Relaxed structures from a DFT study of the aqueous cleavage of the Si-N bond of Si(NHSiH3)F2-NHSiH3 (a cluster model of silicon nitride) by HO2⁻ (keeping its O-O bond); 3 further explicit waters

They can include metastable forms and fragments. Learned potentials proposed many of the starting structures.

The reactants' complex (2 F, 15 H, 2 N, 5 O and 3 Si atoms, charge -1, singlet), relaxed in B3LYP-D4 in a continuum of water:
27
pbc="F F F"
F -0.716 1.095 2.607
Si -0.82 -0.056 1.478
F -1.684 -1.18 2.257
N 0.651 -0.737 1.051
Si 1.555 -2.077 1.677
N -1.636 0.641 0.168
Si -2.79 1.949 0.112
O 1.755 0.734 -1.126
O 0.743 1.739 -1.461
O 3.04 1.825 0.899
O -1.673 -1.225 -2.072
O 1.006 -1.321 -2.492
H 1.102 -0.24 0.248
H 2.972 -1.684 1.88
H 0.962 -2.491 2.971
H 1.536 -3.238 0.75
H -1.711 -0.011 -0.638
H -2.322 3.042 0.993
H -4.149 1.536 0.55
H -2.872 2.422 -1.29
H -0.036 1.455 -0.941
H 2.557 1.409 0.119
H 2.563 1.498 1.676
H -1.936 -2.103 -1.758
H -0.699 -1.301 -2.256
H 1.26 -1.183 -3.416
H 1.341 -0.498 -1.987

The products' complex (2 F, 15 H, 2 N, 5 O and 3 Si atoms, charge -1, singlet), relaxed in B3LYP-D4 in a continuum of water:
27
pbc="F F F"
F -0.154 0.105 0.794
Si 1.448 -0.329 1.197
F 3.037 -0.829 1.623
N 1.799 1.323 1.573
Si 0.746 2.675 1.386
N -1.825 0.463 -1.605
Si -1.037 1.54 -2.715
O -0.442 -1.567 2.752
O 0.954 -1.468 2.395
O 1.64 -0.944 -0.367
O -0.544 -2.077 -1.581
O -1.488 -3.066 0.768
H 2.74 1.525 1.904
H -0.463 2.616 2.25
H 1.514 3.889 1.775
H 0.274 2.872 -0.01
H -2.845 0.441 -1.627
H 0.424 1.316 -2.608
H -1.302 2.988 -2.487
H -1.504 1.206 -4.083
H -1.089 -1.26 -1.709
H -0.821 -2.124 2.017
H 2.505 -1.351 -0.518
H -1.504 0.511 -0.634
H 0.295 -1.718 -1.201
H -1.197 -3.989 0.827
H -1.16 -2.747 -0.116

An intermediate (2 F, 15 H, 2 N, 5 O and 3 Si atoms, charge -1, singlet), relaxed in B3LYP-D4 in a continuum of water:
27
pbc="F F F"
F 0.031 -0.776 1.383
Si 0.822 -0.446 -0.135
F 1.557 -0.019 -1.605
N -0.661 -0.912 -0.954
Si -1.899 -1.903 -0.253
N 2.081 -1.563 0.278
Si 2.239 -2.471 1.733
O 0.916 1.168 0.51
O 1.717 2.16 -0.164
O -1.346 2.393 1.414
O 0.048 2.966 -2.132
O -2.111 1.62 -1.157
H -0.796 2.531 -1.84
H -1.392 -3.133 0.41
H -2.726 -1.161 0.731
H -2.794 -2.33 -1.363
H 2.824 -1.678 -0.407
H 3.495 -3.263 1.623
H 1.127 -3.43 1.966
H 2.351 -1.63 2.955
H -0.569 -0.999 -1.966
H -0.5 1.934 1.185
H -1.731 1.866 2.131
H 1.12 2.472 -0.901
H -0.128 3.918 -2.08
H -1.651 0.747 -1.131
H -2.025 1.939 -0.23

An intermediate (2 F, 15 H, 2 N, 5 O and 3 Si atoms, charge -1, singlet), relaxed in B3LYP-D4 in a continuum of water:
27
pbc="F F F"
F -0.584 -2.755 -0.537
Si -0.094 -1.238 0.057
F 0.483 -1.957 1.432
N 0.972 -1.025 -1.278
Si 1.194 -2.113 -2.606
N 0.408 0.48 0.834
Si 1.541 0.558 2.208
O -1.734 -0.824 0.108
O -2.154 0.457 0.677
O 0.803 2.308 -1.446
O -1.911 2.016 -1.409
O -2.478 -0.211 3.221
H 1.489 -0.152 -1.353
H 2.192 -1.483 -3.511
H 1.723 -3.438 -2.194
H -0.046 -2.349 -3.391
H -0.561 0.823 1.08
H 0.861 0.038 3.411
H 1.901 1.981 2.41
H 2.756 -0.218 1.885
H 0.7 1.134 0.084
H 0.989 3.218 -1.173
H -0.187 2.254 -1.498
H -2.251 1.521 -2.169
H -2.054 1.412 -0.607
H -1.595 -0.487 3.507
H -2.363 0.051 2.258

A reactant or product on its own (2 F, 5 H, 1 N, 2 O and 2 Si atoms, singlet), relaxed in B3LYP-D4 in a continuum of water:
12
pbc="F F F"
O 1.041 1.603 -2.426
O 1.104 1.039 -1.085
Si -0.425 0.698 -0.546
F -1.267 2.052 -0.514
F -1.126 -0.232 -1.639
N -0.358 -0.035 0.953
Si -0.046 -1.708 1.37
H 1.408 2.496 -2.276
H -0.458 0.602 1.749
H -1.216 -2.297 2.063
H 1.137 -1.8 2.257
H 0.206 -2.418 0.096
